Within B3LYP-D4/C-PCM, transition state 2 of the aqueous-phase Sn(OH)3-OSn(OH)3 + HF reaction (Sn–O scission, cluster model of SnO2) (6 further explicit waters, etchant at 1 mol/L, a path on which the metal first binds the new group; at this point: 2 H transfers) is found to have a d(Sn–O) for the bond to the leaving group of 2.225 Å and an unsigned wavenumber of the imaginary mode of 595 cm⁻¹. Within DD-r2SCAN, a Pd-on-Zr substitution in monoclinic ZrO2 (total magnetic moment 1 μB for q = -1 and 0 μB for q = -2, metastable configuration at q = -1) (remark: such values missed their lab check) is found to have a vertical PL energy, conduction band electron captured by the defect at q = -1 of 2.23 eV and a vertical absorption energy for exciting an electron from the defect at charge -2 to the conduction band of 4.69 eV. A Pd-on-Al substitution in wurtzite AlN (#186) (μ_tot(q = +1) = 2 μB, μ_tot(q = 0) = 3 μB) was studied in HISS, where its ΔQ in the one-dimensional configuration coordinate diagram (+1/0) equals 1.73 amu^½ Å and its maximum atomic displacement between charge states +1 and 0 equals 0.21 Å. Within ωB97M-V//ωB97X-D3(BJ), the gas-phase dissociation BBr3(NHMe2) → BBr2(NHMe2) + Br (remark: not checked against measurements) is found to have a bond dissociation energy D_0 of 4.17 eV. the gas-phase insertion SiH2I2 + GeH2 → GeH3SiHI2 was studied in ωB97M-V//ωB97X-D3(BJ), where its 298 K reaction enthalpy equals -173.6 kJ/mol, its reaction Gibbs free energy (T = 100 °C, p = 1 bar) equals -117.7 kJ/mol, its reaction Gibbs free energy (T = 200 °C, p = 1 bar) equals -102.1 kJ/mol, its reaction Gibbs free energy (T = 300 °C, p = 1 bar) equals -86.6 kJ/mol and its reaction Gibbs free energy (T = 400 °C, p = 1 bar) equals -71.2 kJ/mol. An ordered monolayer of the phosphonic acid C6H7O3P (R-PO(OH)2 → RPO3* + H2, R = phenyl) on clean Rh(111) (coverage 4.02 molecules nm⁻², 2 per surface cell) was studied in BEEF-vdW on rev-vdW-DF2 geometries (remark: not checked against measurements), where its SAM formation energy per molecule vs the unfunctionalized surface and gas-phase precursor (negative if exothermic) equals -0.68 eV and its work function of the unfunctionalized surface equals 5.36 eV. Within rev-vdW-DF2, the reaction 1/2 [Cu(iPr-amd)]2(g) + 7/6 AlCl3(g) → Cu(s) + 7/6 AlCl(g) + CH3CH(CH3)NCHCH3(g) + 2/3 CH2CCH2(g) + HCN(g) + 7/3 HCl(g) (iPr-amd: N,N'-diisopropylacetamidinate) (remark: this method missed its lab check, putting depositions too far uphill) is found to have a reaction energy (electronic) of 7.45 eV, a Gibbs free energy change at 200 °C for gaseous reactants and products each at 1 bar of 3.51 eV, a Gibbs free energy change at 300 °C for gaseous reactants and products each at 1 bar of 2.79 eV and a Gibbs free energy change at 400 °C for gaseous reactants and products each at 1 bar of 2.08 eV. Br_i migration in Pt (#225) was studied in PBEsol on rescaled r2SCAN geometries (remark: not checked against measurements; run without spin, though r2SCAN would give the crystal moments; the small cell strains the interstitial, raising its energy; the small cell strains the saddle, raising its energy), where its E_m (3D diffusion, without ZPE) equals 0.52 eV and its E_m for 3D diffusion (incl. r2SCAN ZPE) equals 0.50 eV. Within DD-r2SCAN, In on Hf's site next to N on O's site in monoclinic HfO2 (P21/c) (in its lowest form at each charge) (remark: not checked against measurements) is found to have a relaxation volume of the defect with charge +1, electron chemical potential at the VBM of 5.0 Å3 and a relaxation volume of the defect with charge +1, electron chemical potential at the CBM of 6.2 Å3. The band of the skeletal bend at CH bonded to two C and Hf (mixed with the skeletal bend at Hf bonded to five C and three O; bend of CH bonded to two C and Hf; 2 modes per cell) at the reacting site after the step O-H* + (O)2Hf(C5H5)(NMe2)* → (O)3Hf(C5H5)* + HNMe2 (earlier: HfCp(NMe2)3 binds at O-H and loses NMe2 as HNMe2, then the grafted group loses NMe2 as HNMe2 to another O-H) on amorphous SiO2 slab bearing 4.1 OH per square nanometer of surface (in-plane cell area of 1.5 nm²) was studied in r2SCAN+rVV10 (remark: such values missed their lab check in r2SCAN+rVV10; one small patch, and a learned potential made the glass; the product may have lower forms), where its ω_harm (intensity-weighted mean) equals 863 cm⁻¹. A pair made of a substitutional Se impurity and a substitutional Sb impurity in diamond cubic Si (charge 0, spin 1/2, about C3v symmetry, nucleus: Si with 4 Si at 2.36 Å, 3.67 Å from the atom with the most spin, mean of 6 alike) was studied in PBEsol on HSE06 geometries (remark: probably depends on the cell's size; the isotropic part lacks core polarization), where its ²⁹Si a_iso equals -11.1 MHz and its anisotropic ²⁹Si hyperfine constant b (A∥ = a + 2b) equals -0.52 MHz. Within binary-encounter-Bethe (BEB) theory on G0W0 levels//ωB97X-D3(BJ), gaseous RuO(OH) (name: hydroxooxoruthenium) (remark: not checked against measurements; a ground state's spin is unsure) is found to have a total electron-impact ionization cross section Q_ion(70 eV) of 9.53 Å², a total electron-impact ionization cross section Q_ion(100 eV) of 9.55 Å², a total electron-impact ionization cross section Q_ion(200 eV) of 8.03 Å², a total electron-impact ionization cross section Q_ion(500 eV) of 4.96 Å² and a total electron-impact ionization cross section Q_ion(1000 eV) of 3.07 Å². An O atom (bonded to 3 Ga; 3.08 Å from the defect) at an O vacancy holding one H (charge -1; as H on metal; the missing O was bonded to 4 Ga; nearest metals Ga at 1.4 Å, Ga at 1.8 Å, Ga at 2.3 Å, Ga at 2.5 Å and Ga at 3.3 Å) in non-crystalline In-Ga oxide of metal composition In:Ga = 1:5 was studied in LAK on r2SCAN geometries (remark: such values missed their lab check; a learned potential made the glass; it may ionize in a larger cell; metals trap two of the electrons, and in HSE06 such forms are almost never as stable as charge +1), where its oxygen-17 quadrupolar coupling C_Q equals 4.92 MHz. A Zn atom (bonded to 4 O; 2.52 Å from the defect) at an O vacancy holding two H (charge +2; as one H on metal and a hydroxyl; the missing O was bonded to 1 Ga and 3 Zn; nearest metals Ga at 1.7 Å, Zn at 2.3 Å, Zn at 2.8 Å, Zn at 3.0 Å and Zn at 3.4 Å) in amorphous Ga-Zn oxide (Ga:Zn = 1:2) was studied in r²SCAN (remark: such values missed their lab check; a learned potential made the glass), where its C_Q(⁶⁷Zn) equals -19.1 MHz and its asymmetry η_Q of the quadrupole coupling tensor equals 0.69. the reaction Ir(MeCp)(cod)* → Ir(cyclo[C(CH2)CHCHCHCH])(cod)* + H* on Ir(111) precovered with 5.6 CO per nm² (1.61 nm² cell, cod: 1,5-cyclooctadiene) was studied in harmonic transition-state theory on rev-vdW-DF2 (remark: this method missed its lab check on clean surfaces' barriers; any barrier to entering the layer is left out; may be too fast, as any rise to the separated fragments isn't counted), where its common logarithm of the reaction probability per surface collision from the gas phase at 300 °C, layer blocking not included equals -1.7. a shorted FeCAP made of (001)-oriented Pca21 Hf0.5Zr0.5O2 and (111)-oriented, titanium-terminated TiN electrodes (8 cation planes thick, ordered alloy, rock-salt TiN strained to fit the film, abrupt single-domain model, polarization counted from cubic fluorite, with Ru in place of the metal of the electrode's first plane at its top interface, polarized away from the top interface, planes counted from the interface that the polarization points away from) was studied in r2SCAN+rVV10 (remark: not checked against measurements; the film became distorted at an interface), where its out-of-plane polar cation–anion displacement in cation layer 2 equals 0.22 Å, its out-of-plane polar cation–anion displacement in cation layer 3 equals 0.24 Å, its out-of-plane polar cation–anion displacement in cation layer 4 equals 0.24 Å, its out-of-plane polar cation–anion displacement in cation layer 5 equals 0.24 Å, its out-of-plane polar cation–anion displacement in cation layer 6 equals 0.24 Å and its out-of-plane polar cation–anion displacement in cation layer 7 equals 0.16 Å.